According to DFT (LDA), LaSi [No. 63] has a N(E) within ~0.4 eV of EF of 0.675 states/eV per atom. At the DFT-r2SCAN level, hafnium replacing lanthanum (Hf_La) in RuLaBa2O6 [No. 2] (substituted fraction x = 1/4) (remark: not the ground state; doubtful) shows an energy of substitution of -1.25 eV. At the DFT-PBEsol level, the (001) Au5Pd4Sc surface [No. 2] (6.1 Å thin film) shows a specific surface energy of 1.51 J/m^2. At the DFT-r2SCAN level, titanium replacing vanadium (Ti_V) in W2V [No. 139] (substituted fraction x = 1/9) shows an energy of substitution of 0.33 eV. According to DFT-r2SCAN, the (100) Pd2CaPAs surface [No. 107] (4.2 Å thin film) has a specific surface energy of 0.90 J/m^2. At the DFT-HSE06 level, the (001) surface of Cs2AgCl [Cmcm] (9.8 Å film) (remark: doubtful: it includes the strain energy of another functional's geometry) shows a specific surface energy of 0.15 J/m^2. According to DFT-HSE06, 2H-CuAlO2 [P63/mmc] has a calculated largest Eg near the Fermi energy of 3.500 eV and a calculated highest occupied to lowest unoccupied eigenvalue gap of 3.500 eV. At the DFT-r2SCAN level, Fe substituting for Mn in Sr3Mn2O7 [I4/mmm] (1 in 8) (remark: not the ground state) shows a length of lattice vector a of 3.812 Å, a lattice parameter c of 19.99 Å, a mean distance between the dopant and its 6 nearest neighbours of 1.903 Å and a lattice volume change on a per-atom basis of 0.354 %. At the HSE06+D3(BJ) level, a nanosheet of W4NbS10 [No. 8] (2-layer stack) shows a N(E) within ~0.2 eV of EF of 0.189 states/eV per atom. According to r²SCAN+D3(BJ), a nanosheet of ScOBr [No. 59] (3-layer stack) has a directionally averaged hole effective mass (harmonic mean) of 1.128 m_0. According to DFT-HSE06, Cu2La [No. 141] has a N(E) within ~0.2 eV of EF of 0.536 states/eV per atom. At the DFT-r2SCAN level, arsenic replacing niobium (As_Nb) (site 1 of 2) in NbSe2 [No. 194] (substituted fraction x = 1/12) shows a N(E) within ~0.4 eV of EF of 0.594 states/eV per atom.